Relaxed structures from a DFT study of one Re atom on free-standing monolayer h-BN with a 21.8° tilt boundary of pentagons and heptagons, with N-N bonds

They can include metastable forms and reference structures, such as a clean host or a free molecule. Learned potentials proposed many of the starting structures, and made any amorphous part.

A slab (B48N48Re, net moment 1 μB), relaxed in r2SCAN+rVV10:
97
Lattice="13.253 0 0 0 19.338 0 0 0 14" pbc="T T F"
N 2.933 0.018 5.565
N 9.553 0.017 5.576
B 3.793 1.123 5.714
B 10.41 1.127 5.74
B 3.791 18.246 5.702
B 10.422 18.25 5.713
N 5.167 0.73 5.764
N 11.78 0.737 5.821
N 5.166 18.638 5.756
N 11.791 18.65 5.784
B 1.545 0.015 5.874
B 8.16 0.016 5.854
N 0.966 1.375 6.041
N 7.592 1.376 6.024
B 6.181 1.697 6.014
B 12.809 1.698 6.045
N 3.299 2.409 5.973
N 9.921 2.414 5.979
N 3.3 16.957 5.952
N 9.924 16.961 5.99
B 6.179 17.671 6.004
N 7.59 17.992 6.018
B 1.873 2.534 6.133
B 8.497 2.538 6.127
B 8.496 16.834 6.128
N 0.993 18.01 6.077
N 5.686 3.071 6.223
N 12.312 3.073 6.245
B 4.271 15.952 6.249
N 5.685 16.295 6.211
B 1.876 16.849 6.152
B 4.272 3.416 6.259
B 10.899 3.418 6.272
B 10.888 15.95 6.313
B 12.822 17.752 6.329
N 1.403 3.868 6.429
N 8.027 3.87 6.422
N 8.027 15.499 6.419
N 12.298 16.312 6.392
B 6.615 4.145 6.479
B 13.244 4.145 6.492
B 6.614 15.223 6.471
N 1.401 15.517 6.49
N 3.792 4.731 6.594
N 10.417 4.732 6.602
N 3.789 14.641 6.603
N 10.412 14.632 6.613
B 13.247 15.23 6.573
B 2.356 4.933 6.668
B 8.981 4.934 6.668
B 2.354 14.443 6.7
B 8.974 14.43 6.666
N 6.147 5.485 6.776
N 12.774 5.485 6.786
B 4.741 5.795 6.838
B 11.368 5.795 6.848
B 4.739 13.575 6.841
N 6.145 13.882 6.769
N 12.773 13.886 6.827
B 11.367 13.572 6.869
N 1.876 6.241 7.023
N 8.502 6.242 7.023
N 8.498 13.123 7.016
B 0.455 6.539 7.071
B 7.08 6.539 7.065
N 4.278 7.134 7.139
N 10.904 7.134 7.149
N 4.276 12.236 7.147
B 0.456 12.828 7.097
B 7.077 12.826 7.059
N 1.875 13.132 7.051
N 10.903 12.233 7.155
B 2.85 7.264 7.306
B 9.476 7.264 7.312
B 5.187 8.276 7.324
B 11.814 8.276 7.334
B 5.185 11.091 7.325
B 11.813 11.089 7.34
B 2.85 12.105 7.321
B 9.473 12.101 7.309
N 6.596 7.891 7.359
N 13.224 7.892 7.366
N 6.594 11.475 7.355
N 13.223 11.475 7.378
N 4.637 9.684 7.458
N 11.264 9.683 7.468
N 2.366 8.507 7.744
N 8.99 8.507 7.747
B 0.968 8.853 7.687
B 7.591 8.853 7.682
B 3.197 9.683 7.688
B 9.822 9.683 7.691
B 0.968 10.512 7.692
B 7.59 10.512 7.68
N 8.989 10.859 7.743
N 2.366 10.859 7.75
Re 11.98 17.733 8.435

A slab (B48N48Re, net moment 1 μB), relaxed in r2SCAN+rVV10:
97
Lattice="13.253 0 0 0 19.338 0 0 0 14" pbc="T T F"
N 2.935 0.001 5.654
N 9.551 0.001 5.723
B 3.789 1.105 5.813
B 3.789 18.235 5.807
B 10.412 18.231 5.843
N 5.167 0.717 5.859
N 11.788 0.717 5.888
B 10.412 1.109 5.85
N 5.167 18.623 5.855
N 11.788 18.623 5.884
B 8.155 0.001 5.982
N 7.588 1.362 6.141
B 6.178 1.683 6.12
B 12.796 1.701 6.121
N 3.295 2.392 6.098
N 9.921 2.397 6.087
N 3.295 16.946 6.085
N 9.921 16.941 6.074
B 12.796 17.638 6.112
B 6.178 17.655 6.112
N 7.588 17.977 6.134
B 1.584 0 6.161
N 0.95 1.391 6.169
B 1.872 2.543 6.246
B 8.495 2.523 6.239
B 1.872 16.795 6.233
B 8.495 16.816 6.227
N 0.95 17.947 6.161
N 5.682 3.059 6.333
N 12.303 3.074 6.319
B 10.891 15.924 6.343
N 5.682 16.279 6.32
N 12.303 16.263 6.305
B 4.269 3.403 6.373
B 10.891 3.414 6.359
B 4.269 15.935 6.358
N 1.398 3.873 6.517
N 8.025 3.857 6.527
N 1.398 15.464 6.5
N 8.025 15.481 6.512
B 6.612 4.132 6.587
B 13.237 4.145 6.573
B 6.612 15.206 6.571
B 13.237 15.192 6.556
N 3.788 4.72 6.701
N 10.411 4.726 6.69
B 2.354 14.404 6.748
N 3.788 14.617 6.684
N 10.411 14.611 6.673
B 2.354 4.933 6.765
B 8.976 4.925 6.768
B 8.976 14.412 6.751
N 6.144 5.472 6.886
N 12.769 5.482 6.873
B 4.739 5.783 6.948
B 11.362 5.789 6.938
B 11.362 13.548 6.922
B 4.739 13.554 6.932
N 6.144 13.865 6.87
N 12.769 13.855 6.856
N 1.873 6.237 7.124
N 8.497 6.231 7.128
N 1.873 13.101 7.108
N 8.497 13.107 7.112
B 0.451 6.533 7.168
B 7.076 6.527 7.175
N 10.899 7.125 7.247
N 4.274 12.216 7.239
N 10.899 12.213 7.235
B 0.451 12.805 7.154
B 7.076 12.811 7.161
N 4.274 7.122 7.251
B 2.847 7.255 7.42
B 9.471 7.254 7.417
B 5.184 8.264 7.438
B 11.809 8.266 7.436
B 5.184 11.075 7.431
B 11.809 11.073 7.429
B 2.847 12.083 7.407
B 9.471 12.085 7.405
N 6.593 7.879 7.473
N 13.22 7.882 7.473
N 6.593 11.46 7.464
N 13.22 11.457 7.463
N 4.634 9.67 7.572
N 11.259 9.67 7.57
B 0.964 8.841 7.804
B 7.589 8.84 7.798
B 3.194 9.67 7.806
B 9.819 9.67 7.8
B 0.964 10.5 7.799
B 7.589 10.5 7.794
N 2.363 8.494 7.867
N 8.987 8.494 7.861
N 2.363 10.846 7.86
N 8.987 10.847 7.854
Re 1.165 19.332 8.346

A slab (B48N48Re, net moment 3 μB), relaxed in r2SCAN+rVV10:
97
Lattice="13.253 0 0 0 19.338 0 0 0 14" pbc="T T F"
N 2.947 0.006 5.389
N 9.572 0.007 5.361
B 3.81 1.11 5.54
B 10.432 1.112 5.516
B 3.81 18.235 5.498
B 10.432 18.234 5.475
N 11.809 18.627 5.531
B 1.553 0.003 5.648
B 8.177 0.003 5.639
N 5.183 0.718 5.579
N 11.809 0.718 5.557
N 5.183 18.627 5.553
N 3.318 16.943 5.71
N 9.944 16.942 5.693
N 0.983 1.361 5.824
N 7.611 1.361 5.821
B 6.2 1.682 5.823
B 12.829 1.685 5.82
N 3.318 2.394 5.794
N 9.944 2.396 5.773
B 6.2 17.656 5.771
B 12.829 17.654 5.768
N 0.983 17.978 5.781
N 7.611 17.978 5.778
B 1.893 2.52 5.94
B 8.518 2.52 5.931
N 12.332 16.279 5.949
B 1.893 16.816 5.864
B 8.519 16.817 5.856
N 5.706 3.055 6.038
N 12.332 3.055 6.033
B 4.293 15.933 5.983
B 10.919 15.933 5.978
N 5.706 16.279 5.952
B 4.294 3.401 6.076
B 10.92 3.402 6.069
N 1.423 15.482 6.143
N 8.05 15.482 6.138
N 1.423 3.851 6.237
N 8.05 3.851 6.232
B 0.011 15.205 6.201
B 6.638 15.205 6.197
B 0.011 4.128 6.294
B 6.638 4.128 6.291
N 3.812 14.617 6.306
N 10.439 14.619 6.306
N 3.812 4.715 6.406
N 10.439 4.713 6.405
B 2.377 14.415 6.38
B 9.003 14.416 6.377
B 2.377 4.917 6.479
B 9.003 4.916 6.475
N 6.169 13.864 6.488
N 12.795 13.866 6.494
N 6.169 5.468 6.584
N 12.795 5.467 6.588
B 4.763 5.779 6.645
B 11.39 5.778 6.648
B 4.763 13.554 6.553
B 11.39 13.555 6.556
N 1.897 13.109 6.735
N 8.524 13.109 6.732
N 1.897 6.225 6.829
N 8.524 6.225 6.826
B 0.476 12.812 6.785
B 7.103 12.811 6.78
B 0.476 6.523 6.87
B 7.103 6.524 6.865
N 4.299 7.119 6.936
N 10.926 7.118 6.939
N 4.3 12.217 6.861
N 10.926 12.219 6.864
B 2.872 12.088 7.028
B 9.498 12.088 7.028
B 2.872 7.252 7.103
B 9.498 7.251 7.103
N 6.619 7.879 7.145
N 13.245 7.878 7.15
B 5.209 8.264 7.104
B 11.836 8.264 7.108
B 5.209 11.077 7.06
B 11.835 11.078 7.064
N 6.619 11.462 7.087
N 13.245 11.462 7.092
N 4.66 9.672 7.215
N 11.287 9.672 7.218
B 3.219 9.675 7.444
B 9.845 9.675 7.444
B 0.989 10.505 7.426
B 7.615 10.504 7.423
N 2.388 8.5 7.524
N 9.014 8.5 7.523
B 0.989 8.845 7.457
B 7.615 8.845 7.453
N 2.387 10.851 7.479
N 9.013 10.851 7.477
Re 11.481 19.312 8.639

A slab (B48N48Re, net moment 1 μB), relaxed in r2SCAN+rVV10:
97
Lattice="13.253 0 0 0 19.338 0 0 0 14" pbc="T T F"
Re 0.599 18.646 4.911
N 2.937 0.007 6.74
B 1.481 0.032 6.845
N 9.553 0.002 6.926
B 3.786 1.109 6.978
B 3.782 18.241 6.963
B 10.412 18.229 7.004
N 11.8 18.622 7.031
N 5.161 0.716 7.098
N 11.793 0.72 7.106
B 10.416 1.105 7.093
N 5.158 18.626 7.09
B 8.157 -0.001 7.203
N 3.298 16.94 7.214
N 9.924 16.939 7.239
N 0.964 1.393 7.299
B 12.819 1.697 7.349
N 3.3 2.399 7.258
B 12.804 17.628 7.3
B 6.173 17.658 7.322
N 0.961 17.941 7.259
N 7.588 17.975 7.335
N 7.588 1.352 7.396
B 6.175 1.675 7.372
N 9.924 2.382 7.377
B 1.873 2.527 7.438
B 1.88 16.797 7.391
B 8.495 16.815 7.411
B 8.497 2.509 7.519
B 4.271 15.936 7.529
B 10.892 15.924 7.533
N 5.683 16.278 7.509
N 12.305 16.265 7.508
N 5.685 3.05 7.584
N 12.309 3.056 7.606
B 4.27 3.394 7.598
B 10.899 3.394 7.659
N 1.403 15.474 7.708
N 8.028 15.481 7.7
N 8.028 3.841 7.816
N 1.405 3.852 7.784
B 6.614 15.206 7.76
B 13.244 15.196 7.765
B 6.615 4.118 7.857
B 13.246 4.125 7.857
B 8.978 14.412 7.941
N 3.79 14.62 7.874
N 10.414 14.613 7.87
N 3.792 4.706 7.957
N 10.417 4.706 7.993
B 2.357 4.913 8.032
B 2.357 14.41 7.952
B 8.981 4.907 8.059
B 4.741 13.556 8.123
B 11.367 13.55 8.123
N 6.146 13.865 8.056
N 12.773 13.86 8.063
N 6.147 5.46 8.151
N 12.775 5.463 8.161
B 4.741 5.769 8.206
B 11.369 5.772 8.226
B 7.079 12.809 8.346
N 1.876 13.106 8.311
N 8.5 13.106 8.298
N 1.877 6.221 8.393
N 8.502 6.218 8.403
B 0.456 6.519 8.438
B 7.08 6.516 8.436
N 4.277 12.218 8.433
N 10.903 12.215 8.432
B 0.455 12.807 8.358
N 4.278 7.112 8.499
N 10.904 7.113 8.514
B 5.186 11.074 8.627
B 11.813 11.073 8.634
B 2.851 12.085 8.602
B 9.475 12.085 8.593
B 2.851 7.246 8.667
B 9.476 7.245 8.675
N 6.596 7.873 8.712
N 13.224 7.875 8.719
B 5.187 8.257 8.668
B 11.815 8.258 8.679
N 6.596 11.46 8.652
N 13.223 11.458 8.665
N 4.639 9.668 8.78
N 11.264 9.669 8.787
B 0.968 8.84 9.025
B 7.592 8.841 9.017
B 3.198 9.67 9.011
B 9.823 9.671 9.01
B 0.968 10.5 8.998
B 7.591 10.5 8.985
N 8.99 10.847 9.041
N 2.367 8.495 9.089
N 8.991 8.496 9.088
N 2.366 10.847 9.051

A slab (B48N48Re, net moment 1 μB), relaxed in r2SCAN+rVV10:
97
Lattice="13.253 0 0 0 19.338 0 0 0 14" pbc="T T F"
Re 11.429 18.146 4.772
B 10.4 18.17 6.803
N 11.834 18.613 7.05
N 9.543 19.334 6.963
N 2.933 19.329 7.108
B 3.797 1.1 7.219
N 5.17 0.707 7.273
N 11.79 0.692 7.288
B 10.403 1.061 7.285
B 3.797 18.226 7.269
N 5.167 18.617 7.307
B 8.172 19.321 7.333
N 9.923 16.928 7.363
B 1.541 19.332 7.377
N 0.967 1.35 7.52
B 6.189 1.664 7.548
B 12.809 1.66 7.55
N 3.303 2.389 7.451
N 3.303 16.944 7.53
B 12.817 17.64 7.472
B 6.19 17.651 7.53
N 7.597 17.965 7.495
N 7.595 1.333 7.591
B 1.878 2.511 7.617
B 8.514 16.813 7.6
N 0.967 17.974 7.562
N 9.929 2.329 7.656
B 8.501 2.48 7.745
N 5.692 3.041 7.747
B 10.888 15.941 7.713
N 12.316 16.273 7.66
B 1.879 16.815 7.67
N 12.315 3.02 7.816
B 4.28 3.392 7.755
B 4.281 15.936 7.804
N 5.692 16.281 7.759
B 10.901 3.351 7.897
N 1.407 3.838 7.927
N 1.405 15.482 7.939
N 8.034 3.82 8.012
B 6.623 4.108 8.023
B 13.248 4.103 8.029
B 6.627 15.215 8.021
B 13.247 15.203 7.962
N 8.038 15.494 7.963
N 3.797 4.705 8.088
N 3.797 14.622 8.129
N 10.423 14.636 8.116
N 10.423 4.675 8.197
B 2.361 4.907 8.161
B 8.986 4.886 8.249
B 2.361 14.417 8.186
B 8.988 14.428 8.199
N 12.778 5.444 8.321
N 6.154 5.453 8.298
B 4.748 5.768 8.34
B 11.371 13.565 8.349
N 6.155 13.873 8.316
N 12.778 13.868 8.271
B 11.373 5.751 8.397
B 4.75 13.558 8.368
N 1.881 6.214 8.516
N 1.88 13.108 8.524
N 8.508 6.204 8.562
B 0.46 6.508 8.573
B 7.087 6.508 8.585
N 4.284 7.109 8.632
N 10.91 12.222 8.647
B 0.459 12.811 8.56
B 7.089 12.816 8.591
N 8.51 13.117 8.551
N 10.91 7.099 8.665
N 4.285 12.216 8.651
B 2.856 7.24 8.792
B 9.482 7.234 8.823
B 11.819 8.249 8.825
B 5.194 8.252 8.818
B 5.195 11.072 8.827
B 11.818 11.073 8.818
N 13.228 11.457 8.848
B 2.856 12.083 8.804
B 9.483 12.089 8.815
N 6.603 7.866 8.859
N 13.229 7.864 8.852
N 4.646 9.662 8.949
N 11.271 9.661 8.946
N 6.604 11.459 8.866
N 2.37 8.486 9.218
N 8.998 8.487 9.226
B 0.972 8.831 9.158
B 7.599 8.832 9.167
B 3.203 9.661 9.166
B 9.83 9.662 9.169
B 0.971 10.491 9.159
B 7.601 10.492 9.17
N 2.37 10.835 9.223
N 8.999 10.838 9.229

A slab (B48N48Re, net moment 3 μB), relaxed in r2SCAN+rVV10:
97
Lattice="13.253 0 0 0 19.338 0 0 0 14" pbc="T T F"
Re 0.617 0.73 4.924
N 2.953 0.003 6.743
B 1.497 19.315 6.847
N 9.569 0.006 6.927
N 11.815 0.722 7.046
B 3.798 1.104 6.985
B 10.428 1.115 7.027
B 3.802 18.235 6.963
N 5.174 0.717 7.105
B 10.432 18.238 7.074
N 5.177 18.628 7.09
N 11.809 18.624 7.095
B 8.173 0.006 7.205
N 3.316 16.941 7.225
N 0.977 1.4 7.282
B 6.189 1.682 7.35
B 12.82 1.712 7.328
N 3.314 2.401 7.254
N 9.94 2.402 7.281
N 9.94 16.956 7.339
B 12.835 17.644 7.326
N 0.98 17.948 7.281
N 7.604 1.365 7.359
B 1.896 2.543 7.429
B 1.889 16.813 7.406
B 6.191 17.665 7.351
N 7.604 17.988 7.378
B 8.511 2.525 7.45
N 5.701 16.288 7.547
B 8.513 16.829 7.485
N 5.699 3.06 7.553
N 12.321 3.073 7.552
B 4.286 3.403 7.576
B 10.908 3.414 7.582
B 4.285 15.944 7.558
B 10.915 15.943 7.616
N 12.325 16.282 7.567
N 8.043 3.856 7.75
N 1.421 15.485 7.742
N 1.419 3.863 7.758
B 0.007 4.141 7.814
B 6.63 4.131 7.81
B 0.009 15.212 7.814
B 6.63 15.219 7.815
N 8.044 15.496 7.773
N 3.806 4.716 7.926
N 10.43 4.723 7.923
N 3.807 14.63 7.912
N 10.432 14.631 7.948
B 2.373 4.927 8.003
B 8.994 4.925 7.993
B 2.372 14.424 7.988
B 8.996 14.429 8.015
N 6.162 5.472 8.107
N 12.789 5.477 8.114
N 6.163 13.877 8.108
N 12.79 13.874 8.118
B 4.757 5.782 8.172
B 11.383 5.787 8.172
B 4.757 13.568 8.165
B 11.385 13.566 8.185
N 8.516 6.231 8.348
N 1.892 6.232 8.361
B 0.471 6.532 8.404
B 7.095 6.529 8.392
B 0.472 12.82 8.4
B 7.096 12.822 8.398
N 1.893 13.117 8.351
N 8.517 13.12 8.361
N 4.293 7.121 8.473
N 10.919 7.124 8.473
N 4.294 12.227 8.467
N 10.92 12.226 8.482
B 2.867 7.256 8.643
B 9.491 7.255 8.634
B 2.867 12.095 8.635
B 9.492 12.095 8.643
N 6.612 7.881 8.684
N 13.239 7.883 8.698
B 5.202 8.267 8.653
B 11.829 8.268 8.66
B 5.203 11.084 8.651
B 11.83 11.083 8.662
N 6.612 11.468 8.688
N 13.24 11.467 8.695
N 4.654 9.674 8.785
N 11.28 9.674 8.792
B 0.984 8.845 9.017
B 7.607 8.845 9.005
B 3.214 9.676 9.015
B 9.838 9.675 9.014
B 0.984 10.505 9.015
B 7.607 10.505 9.007
N 2.382 8.499 9.076
N 9.006 8.498 9.068
N 9.006 10.85 9.072
N 2.383 10.851 9.072

A slab (B48N48Re, net moment 3 μB), relaxed in r2SCAN+rVV10:
97
Lattice="13.253 0 0 0 19.338 0 0 0 14" pbc="T T F"
Re 0.598 18.624 4.924
N 2.935 0.011 6.744
B 1.479 0.037 6.85
N 9.55 0.008 6.928
B 3.783 1.117 6.966
B 3.78 18.248 6.984
B 10.41 18.236 7.027
N 11.796 18.629 7.047
N 5.158 0.724 7.092
N 11.79 0.728 7.097
B 10.414 1.114 7.076
N 5.155 18.634 7.104
B 8.154 0.008 7.206
N 3.297 2.41 7.23
N 0.961 1.403 7.285
B 12.816 1.708 7.33
N 9.921 2.396 7.341
N 3.296 16.95 7.251
N 9.921 16.95 7.28
B 12.801 17.639 7.327
B 6.17 17.669 7.348
N 0.959 17.952 7.283
N 7.586 1.364 7.379
B 6.172 1.687 7.353
B 1.871 2.538 7.411
B 1.877 16.809 7.427
B 8.492 16.827 7.448
N 7.585 17.986 7.358
B 8.494 2.522 7.487
N 5.681 16.291 7.549
N 12.303 16.278 7.55
N 5.682 3.063 7.552
N 12.307 3.07 7.571
B 4.267 3.407 7.563
B 10.896 3.408 7.62
B 4.268 15.948 7.572
B 10.889 15.938 7.579
N 1.402 3.866 7.748
N 8.025 15.495 7.746
N 8.025 3.855 7.777
B 6.612 4.132 7.82
B 13.244 4.139 7.819
B 6.611 15.219 7.805
B 13.241 15.21 7.811
N 1.401 15.488 7.754
N 3.789 4.721 7.918
N 3.788 14.635 7.922
N 10.412 14.628 7.918
N 10.414 4.721 7.952
B 2.354 4.927 7.994
B 8.978 4.922 8.019
B 2.354 14.424 7.999
B 8.975 14.426 7.988
N 6.144 5.474 8.113
N 12.772 5.477 8.123
N 6.144 13.879 8.102
N 12.771 13.874 8.109
B 4.738 5.783 8.17
B 11.366 5.786 8.189
B 4.738 13.569 8.167
B 11.364 13.564 8.168
N 8.498 13.12 8.344
N 1.875 6.234 8.357
N 8.499 6.231 8.366
B 0.453 6.532 8.405
B 7.077 6.529 8.403
B 0.452 12.819 8.4
B 7.076 12.822 8.388
N 1.873 13.119 8.357
N 4.275 7.124 8.472
N 10.902 7.125 8.486
N 4.275 12.23 8.47
N 10.901 12.227 8.47
B 2.848 7.257 8.639
B 9.473 7.256 8.647
B 2.848 12.096 8.64
B 9.472 12.096 8.631
N 6.594 7.883 8.691
N 13.222 7.885 8.699
B 5.184 8.267 8.654
B 11.812 8.268 8.665
B 5.184 11.084 8.651
B 11.811 11.083 8.658
N 6.593 11.47 8.682
N 13.221 11.469 8.695
N 4.636 9.677 8.785
N 11.262 9.677 8.793
B 0.966 8.847 9.017
B 7.589 8.847 9.01
B 3.196 9.676 9.016
B 9.82 9.677 9.015
B 0.965 10.506 9.016
B 7.589 10.507 9.004
N 2.364 8.501 9.076
N 8.988 8.502 9.074
N 2.364 10.853 9.075
N 8.987 10.853 9.066

A slab (B48N48Re, net moment 1 μB), relaxed in r2SCAN+rVV10:
97
Lattice="13.253 0 0 0 19.338 0 0 0 14" pbc="T T F"
N 11.699 17.948 5.217
Re 13.184 19.248 5.168
N 0.759 17.351 5.427
B 12.636 16.949 5.634
B 10.426 18.061 5.89
N 11.917 1.076 5.98
B 1.786 16.563 6.124
N 9.673 19.3 6.153
B 1.528 0.366 6.281
B 10.5 1.134 6.262
N 1.015 1.749 6.313
N 3.224 16.888 6.344
B 12.832 2.084 6.374
N 12.205 15.853 6.403
N 2.877 0.062 6.538
N 9.888 16.848 6.453
B 3.7 18.227 6.452
N 5.099 18.615 6.62
B 8.261 19.317 6.568
B 3.791 1.148 6.698
B 1.955 2.792 6.688
N 1.366 15.267 6.672
B 10.808 15.753 6.721
B 6.161 17.657 6.745
N 7.601 17.979 6.718
N 5.152 0.708 6.754
N 7.662 1.339 6.841
N 9.991 2.391 6.755
N 3.351 2.488 6.791
N 12.344 3.334 6.821
B 13.209 14.948 6.847
B 4.22 15.907 6.772
B 8.491 16.79 6.803
B 6.226 1.655 6.926
N 5.647 16.271 6.883
B 8.563 2.512 6.984
B 10.913 3.494 7.011
N 1.458 4.072 7.075
N 3.767 14.573 7.131
N 5.741 3.051 7.175
B 4.338 3.455 7.157
B 0.039 4.346 7.179
B 2.333 14.315 7.172
B 6.581 15.213 7.233
N 8 15.488 7.224
N 8.086 3.842 7.363
B 6.671 4.125 7.442
N 10.359 14.556 7.359
N 3.844 4.776 7.496
N 10.44 4.766 7.485
B 2.415 5.05 7.52
B 4.72 13.551 7.541
N 12.75 13.743 7.475
B 8.933 14.409 7.521
B 9.009 4.937 7.621
N 6.123 13.873 7.567
N 12.807 5.602 7.656
N 1.867 13.069 7.744
B 11.334 13.51 7.651
N 6.193 5.473 7.758
B 4.791 5.816 7.808
B 11.387 5.844 7.766
N 4.269 12.223 7.93
B 0.449 12.756 7.872
N 8.53 6.236 8.024
N 1.916 6.307 8
B 0.49 6.616 8.046
B 7.05 12.836 7.965
N 8.468 13.129 7.973
B 7.111 6.536 8.057
N 4.312 7.149 8.142
B 2.848 12.091 8.134
N 10.88 12.22 8.112
N 10.919 7.155 8.154
B 5.182 11.102 8.218
B 2.89 7.304 8.343
B 9.49 7.274 8.323
N 6.619 7.894 8.337
B 5.213 8.293 8.307
B 11.805 11.09 8.33
N 6.583 11.486 8.294
N 13.224 11.455 8.337
B 9.45 12.111 8.292
N 13.246 7.933 8.429
B 11.826 8.3 8.37
N 4.65 9.699 8.418
N 11.258 9.694 8.503
B 7.597 8.863 8.675
B 3.22 9.712 8.699
B 9.813 9.698 8.715
B 0.985 10.534 8.722
B 7.575 10.528 8.663
N 2.385 10.893 8.717
N 2.402 8.53 8.832
N 8.994 8.514 8.766
B 0.998 8.879 8.783
N 8.972 10.874 8.756

A slab (B48N48Re, net moment 1 μB), relaxed in r2SCAN+rVV10:
97
Lattice="13.253 0 0 0 19.338 0 0 0 14" pbc="T T F"
N 2.95 0.002 5.391
N 9.573 0.002 5.361
N 11.811 0.716 5.542
B 3.813 1.108 5.524
B 10.434 1.11 5.496
B 3.813 18.233 5.522
B 10.434 18.231 5.492
N 11.811 18.625 5.539
B 1.555 0.001 5.647
B 8.18 0.001 5.643
N 5.185 0.716 5.573
N 5.185 18.625 5.571
N 9.946 2.397 5.738
N 9.946 16.943 5.73
N 0.985 1.362 5.802
N 7.613 1.361 5.807
B 6.203 1.683 5.806
B 12.831 1.686 5.793
N 3.32 2.396 5.759
N 3.32 16.945 5.753
B 6.203 17.657 5.802
B 12.831 17.654 5.789
N 0.985 17.978 5.799
N 7.613 17.979 5.803
B 1.895 2.522 5.906
B 8.521 2.522 5.902
B 1.895 16.818 5.901
B 8.521 16.818 5.895
N 5.708 3.058 6.007
N 12.334 3.059 5.992
B 4.296 3.404 6.04
B 10.921 3.405 6.028
B 4.296 15.936 6.033
B 10.921 15.935 6.02
N 5.708 16.282 6
N 12.334 16.281 5.986
N 1.425 3.855 6.195
N 8.052 3.854 6.196
B 0.013 15.208 6.243
B 6.64 15.209 6.248
N 1.425 15.485 6.188
N 8.052 15.486 6.187
B 0.013 4.132 6.25
B 6.64 4.131 6.256
N 3.815 4.718 6.367
N 10.441 4.717 6.362
B 2.379 4.921 6.437
B 9.005 4.92 6.436
B 2.379 14.419 6.429
B 9.005 14.42 6.427
N 3.814 14.621 6.359
N 10.441 14.623 6.353
N 6.171 5.471 6.549
N 12.797 5.471 6.545
N 6.171 13.869 6.541
N 12.797 13.869 6.537
B 4.766 5.782 6.61
B 11.392 5.781 6.607
B 4.766 13.558 6.603
B 11.392 13.558 6.599
N 1.899 6.228 6.789
N 8.526 6.227 6.789
B 0.478 6.526 6.832
B 7.105 6.526 6.834
B 0.478 12.814 6.825
B 7.105 12.814 6.827
N 1.899 13.112 6.781
N 8.526 13.112 6.781
N 4.302 7.121 6.909
N 10.928 7.12 6.907
N 4.302 12.22 6.903
N 10.928 12.22 6.9
B 2.874 7.252 7.073
B 9.501 7.251 7.073
N 6.621 7.878 7.126
N 13.247 7.878 7.125
B 5.212 8.264 7.092
B 11.838 8.263 7.089
B 5.211 11.077 7.088
B 11.838 11.077 7.086
N 6.621 11.462 7.122
N 13.247 11.462 7.12
B 2.874 12.089 7.068
B 9.501 12.089 7.066
N 4.662 9.67 7.223
N 11.289 9.67 7.22
B 0.991 8.841 7.446
B 7.618 8.841 7.446
B 3.221 9.671 7.45
B 9.848 9.671 7.448
B 0.991 10.5 7.443
B 7.618 10.5 7.444
N 2.389 8.495 7.508
N 9.016 8.495 7.507
N 2.389 10.846 7.505
N 9.016 10.847 7.503
Re 11.497 0.011 8.639

A slab (B48N48Re, net moment 1 μB), relaxed in r2SCAN+rVV10:
97
Lattice="13.253 0 0 0 19.338 0 0 0 14" pbc="T T F"
B 12.661 2.189 5.327
N 11.816 1.031 5.489
N 12.176 3.531 5.461
N 0.756 1.8 5.675
N 9.867 2.456 5.92
B 1.818 2.73 5.94
B 10.783 3.62 5.88
B 13.191 4.457 5.939
B 10.45 1.148 5.96
N 1.374 4.117 5.979
N 3.215 2.388 6.205
B 8.476 2.539 6.33
B 4.225 3.409 6.397
N 10.341 4.863 6.438
B 3.668 1.055 6.465
N 7.595 1.342 6.514
B 6.148 1.65 6.531
N 5.643 3.044 6.499
N 3.767 4.779 6.549
B 2.338 5.079 6.46
N 12.734 5.696 6.514
N 9.72 0.037 6.564
N 5.082 0.685 6.584
N 7.993 3.877 6.576
B 8.261 0.011 6.7
B 6.58 4.133 6.685
B 8.932 4.977 6.743
B 11.319 5.91 6.746
N 2.842 19.255 6.757
B 4.72 5.802 6.947
N 1.86 6.343 6.945
N 5.14 18.62 6.908
N 6.12 5.475 6.975
B 0.436 6.638 7.039
B 1.46 19.033 7.05
Re 12.978 0.826 7.06
B 6.218 17.685 7.125
N 7.656 18.008 7.051
B 3.772 18.21 7.056
B 10.549 18.34 7.144
N 8.472 6.233 7.252
N 4.271 7.123 7.339
B 8.564 16.861 7.341
B 7.054 6.505 7.353
N 10.876 7.145 7.354
N 5.744 16.296 7.44
N 10.001 17.047 7.44
B 2.841 7.256 7.472
N 3.353 16.93 7.476
N 11.944 18.589 7.474
B 9.457 7.223 7.619
B 6.673 15.206 7.618
N 8.088 15.499 7.577
B 4.343 15.92 7.612
N 1.028 17.753 7.562
N 13.216 7.878 7.652
B 5.182 8.208 7.747
B 11.8 8.239 7.719
B 10.921 15.955 7.741
B 1.957 16.683 7.679
B 12.858 17.5 7.665
N 6.585 7.82 7.787
N 6.194 13.838 7.846
B 9.012 14.402 7.827
N 12.348 16.188 7.844
N 3.851 14.583 7.902
N 10.443 14.609 7.886
N 1.462 15.378 7.949
B 7.113 12.754 8.034
N 8.531 13.061 8.046
B 4.793 13.501 7.972
B 2.422 14.325 8.039
B 0.042 15.115 7.982
N 4.647 9.577 8.093
N 11.261 9.589 8.115
B 5.212 10.985 8.148
B 11.391 13.51 8.056
N 12.807 13.778 8.11
N 2.367 8.378 8.164
B 0.97 8.73 8.193
B 7.585 8.733 8.232
B 11.829 10.987 8.215
N 6.621 11.377 8.186
N 4.313 12.139 8.166
N 10.923 12.149 8.155
N 8.986 8.384 8.253
B 9.821 9.559 8.344
B 9.492 12.005 8.257
B 0.492 12.706 8.27
N 1.921 13.003 8.266
B 3.212 9.532 8.352
B 7.603 10.383 8.422
N 13.244 11.34 8.369
B 2.895 11.96 8.389
B 0.992 10.346 8.547
N 8.998 10.722 8.546
N 2.399 10.675 8.673
